Nb5C6 (P6_3/mcm), on the lattice of Nb5N6
functional: PBEsol
density of states within about 0.4 eV of the Fermi level: 0.386 states/eV per atom

Co3Ni3P2As4 (Cm)
functional: PBE
density of states within about 0.4 eV of the Fermi level: 0.466 states/eV per atom

ordered LiTa0.5Nb0.5PI (P-6m2)
functional: PW91
density of states within about 0.4 eV of the Fermi level: 0.623 states/eV per atom

ordered Mg0.5Cd1.5SnO3 (P3m1), on the lattice of MgCd3Zn2O6
functional: revTPSS
density of states within about 0.4 eV of the Fermi level: 0.153 states/eV per atom

A7 elemental antimony
functional: PBE
remark: doubtful
density of states within about 0.4 eV of the Fermi level: 0.163 states/eV per atom

ordered Hf0.5Ti0.5TaO4 (C222)
functional: LDA
remark: doubtful
density of states within about 0.4 eV of the Fermi level: 0.461 states/eV per atom
spin polarisation near the Fermi level: 54.25 %

RuCoNi2Si8 (R3m), +2.25% shear strain between [1-100] and [0001]
functional: PBEsol
density of states within about 0.4 eV of the Fermi level: 0.277 states/eV per atom
energy relative to the unstrained cell: 1.186 meV/atom
shear stress: 1.298 GPa

ordered Hf0.5Ti0.5WO4 (Pm), -1% uniaxial strain along [010]
functional: PBEsol
density of states within about 0.4 eV of the Fermi level: 0.359 states/eV per atom
energy relative to the unstrained cell: 1.180 meV/atom
uniaxial stress, positive in tension: -3.066 GPa

TaVN2 (P-6m2), P-6m2 order with 33% unlike pairs
functional: LDA
density of states within about 0.4 eV of the Fermi level: 0.571 states/eV per atom

Pb3Si3P8 (P-6), on the lattice of Ge3Si3P8
functional: LDA
density of states within about 0.4 eV of the Fermi level: 0.436 states/eV per atom

NbW3Si8 (C2/m)
functional: PBE
density of states within about 0.4 eV of the Fermi level: 0.218 states/eV per atom

tetragonal dimanganese antimonide (P4/nmm), -0.8% biaxial strain in the (001) plane
functional: LDA
density of states within about 0.4 eV of the Fermi level: 0.940 states/eV per atom
largest spin moment on one atom: 3.004 μB
experiment: unstrained Mn2Sb (Cu2Sb type, P4/nmm): ordered moment = 3.9 μB (for Mn, Mn2 site, antiparallel to Mn1)